Calculated properties

Calculations on triclinic Yb2CuGe4O12 (#2) (for T = 300 K) with r2SCAN yield a heat-carrier mean free path (median) of 31 nm, a median heat-carrier speed of 2.6 km/s and a median phonon scattering time for heat-carrying modes of 12 ps.

With r2SCAN+U, we obtain for InCr2VO6 (R3) (at 300 K) a frequency at 50% cumulative lattice thermal conductivity of 72 cm^-1 and a frequency at 90% cumulative lattice thermal conductivity of 173 cm^-1.

With r2SCAN+rVV10 and r2SCAN, we obtain for triclinic Li2C2N8·2H2O (#2) a dimensionless Fröhlich coupling strength for electrons of 5.38, a hole polaron coupling constant (Froehlich alpha) of 9.76 and a ⟨ħω_LO⟩ of 66 meV.

Calculations on free carriers (electrons) in monoclinic Ca5Ge2N6 (#15) with HSE06 + spin-orbit coupling yield a thermoelectric power (TEP) at 900 K with doping of 1e+18 per cubic centimetre of -490 μV K⁻¹, a thermoelectric power (TEP) at 900 K with doping of 1e+19 per cubic centimetre of -294 μV K⁻¹ and a thermoelectric power (TEP) at 900 K with doping of 1e+20 per cubic centimetre of -124 μV K⁻¹.

With r2SCAN, we obtain for Na3As-type Li3P an average second-order on-site IFC of Li atoms of 51 N/m and an average second-order on-site IFC of P atoms of 104 N/m.

Calculations on zinc-blende AgI with r2SCAN+rVV10 and r2SCAN yield a dimensionless Fröhlich coupling strength for electrons of 0.731, a conduction-band polaron binding energy of 11 meV, a conduction-band polaron mass of 0.22 m_e, a hole polaron coupling constant (Froehlich alpha) of 1.45, a polaronic binding energy of a hole of 22 meV and a h⁺ polaron eff. mass of 1.1 m_e.

With r2SCAN+rVV10 and HSE06, we obtain for orthorhombic C13H14Cl2CoN2 (#44) (remark: signs depend on the cell's orientation) a piezo coefficient d15 of 2.0 pC/N, a piezo coefficient d24 of 9.6 pC/N, a piezo coefficient d31 of 1.2 pC/N, a piezo coefficient d32 of -1.6 pC/N and a piezo coefficient d33 of 5.3 pC/N.

Calculations on wurtzite CuH with HSE06 + spin-orbit coupling yield an intrinsic a-axis thermopower at 900 K of 568 μV K⁻¹ and a thermopower S (undoped, c direction, 900 K) of -403 μV K⁻¹.

Calculations on KNaS2O7 (P-1) with r2SCAN yield an average vibrational frequency of the potassium atoms of 113 cm^-1, an average vibrational frequency of the sodium atoms of 183 cm^-1, an average vibrational frequency of the sulfur atoms of 667 cm^-1 and an average vibrational frequency of the oxygen atoms of 507 cm^-1.

With r2SCAN, we obtain for Co3Sn2S2 (R-3m) a phonon band centre of 212 cm^-1, an equivalent Debye temperature for the first phonon frequency moment of 407 K, a largest gap in the phonon spectrum of 45 cm^-1, an energy of zero-point lattice vibrations of 39.4 meV/atom and a c_V(298 K) of 0.329 J/g·K.

With r2SCAN, we obtain for rock-salt LaTe a (1/ρ)(dρ/dT) at 300 K of 0.34 % per K, a ρ(77 K) of 6.5 μΩ·cm, a lowest 8 nm nanowire resistivity among the three axes at 300 K of 43 μΩ·cm, an electronic mean free path λ at T = 300 K weighted by contribution to the current of 5.0 nm, a Drude relaxation time at 300 K of 6.8 fs and a Wiedemann–Franz estimate of κ_e at T = 300 K of 25 W/m-K.

Calculations on monoclinic Au3F8 (#14) with r2SCAN+rVV10 yield an average vibrational frequency of the gold atoms of 130 cm^-1 and an average vibrational frequency of the fluorine atoms of 317 cm^-1.

With r2SCAN+rVV10, we obtain for BaCa2As2 (P-3m1) a vibrational Helmholtz free energy at 50 K of 25 meV/atom, a vibrational Helmholtz free energy at 100 K of 19 meV/atom, a vibrational Helmholtz free energy at 200 K of -4 meV/atom, a vibrational Helmholtz free energy at 298 K of -39 meV/atom, a vibrational Helmholtz free energy at 600 K of -189 meV/atom and a vibrational Helmholtz free energy at 1000 K of -448 meV/atom.

Calculations on LaCuO3 (R-3c) with PBEsol+U yield a highest polar LO phonon frequency of 589 cm^-1.

With r2SCAN+U, we obtain for orthorhombic ZnInMoO4 (#74) an average vibrational frequency of the zinc atoms of 174 cm^-1, an average vibrational frequency of the indium atoms of 179 cm^-1, an average vibrational frequency of the molybdenum atoms of 223 cm^-1 and an average vibrational frequency of the oxygen atoms of 442 cm^-1.

Calculations on trigonal BaGeMoO6 (#149) with r2SCAN (remark: has imaginary modes; without LO-TO splitting) yield a top zone-centre optical mode of 776 cm^-1.

With r2SCAN, we obtain for MgPdO3 (R3c) (remark: signs depend on the cell's orientation) an e15 component of the piezoelectric stress tensor of -0.21 C/m2, an e22 component of the piezoelectric stress tensor of -0.28 C/m2, an e31 component of the piezoelectric stress tensor of -0.31 C/m2 and an e33 component of the piezoelectric stress tensor of 0.39 C/m2.

Calculations on TlTbP2Se6 (P21) with r2SCAN yield a powder d_eff of 20.5 pm/V, a maximum SHG coefficient d for parallel pump and harmonic polarizations of 39.5 pm/V and a Miller's delta of 0.074 pm/V.

With r2SCAN+U, we obtain for monoclinic CuNiFe4O8 (#12) (for T = 300 K) a lattice contribution to the thermal conductivity of 21 W/m-K, a κ_lat without phonon-isotope scattering of 21 W/m-K, a lattice thermal conductivity of a polycrystal with 100 nm grains of 9.5 W/m-K, a phonon thermal diffusivity of 6.7 mm²/s, an isochoric volumetric heat capacity of 3.06 MJ/(m³ K) and a heat-capacity-weighted phonon–phonon linewidth in per cent of frequency of 1.4.

Calculations on NaBa4CuO4(CO3)2 (I-42m) with r2SCAN + spin-orbit coupling yield an intrinsic carrier conc. (T = 900 K) of 3e+16 cm^-3.

With r2SCAN+rVV10, we obtain for orthorhombic SrYAgTe2Se (#63) a vibrational Helmholtz free energy at 50 K of 19 meV/atom, a vibrational Helmholtz free energy at 100 K of 12 meV/atom, a vibrational Helmholtz free energy at 200 K of -17 meV/atom, a vibrational Helmholtz free energy at 298 K of -57 meV/atom, a vibrational Helmholtz free energy at 600 K of -224 meV/atom and a vibrational Helmholtz free energy at 1000 K of -507 meV/atom.

Calculations on holes in monoclinic Ca(OH)2 (#15) with HSE06 + spin-orbit coupling yield a thermoelectric power (TEP) at 900 K with doping of 1e+18 per cubic centimetre of 841 μV K⁻¹, a thermoelectric power (TEP) at 900 K with doping of 1e+19 per cubic centimetre of 642 μV K⁻¹, a thermoelectric power (TEP) at 900 K with doping of 1e+20 per cubic centimetre of 444 μV K⁻¹ and a thermoelectric power (TEP) at 900 K with doping of 1e+21 per cubic centimetre of 251 μV K⁻¹.

Calculations on holes in Mg3HgO4 (Cmmm) with r2SCAN + spin-orbit coupling (remark: The undoped crystal's own electrons and holes change the coefficient by 10 μV/K or more up to 10¹⁸ per cm³ at 900 K, and the second set's often at heavier doping and lower temperature too. Those values hang on the gap, and on giving electrons and holes the same relaxation time. r2SCAN usually makes a gap too narrow. HSE06 gives these bands a gap of 2.09 eV) yield a (S²σ/τ)_max at T = 300 K of 16 ×10¹⁰ W/(m K² s), a (S²σ/τ)_max at T = 600 K of 33 ×10¹⁰ W/(m K² s) and a (S²σ/τ)_max at T = 900 K of 58 ×10¹⁰ W/(m K² s).

Calculations on free carriers (electrons) in cubic Cs2GeF6 (#225) with HSE06 + spin-orbit coupling yield a thermoelectric power (TEP) at 600 K with doping of 1e+18 per cubic centimetre of -509 μV K⁻¹, a thermoelectric power (TEP) at 600 K with doping of 1e+19 per cubic centimetre of -313 μV K⁻¹ and a thermoelectric power (TEP) at 600 K with doping of 1e+20 per cubic centimetre of -136 μV K⁻¹.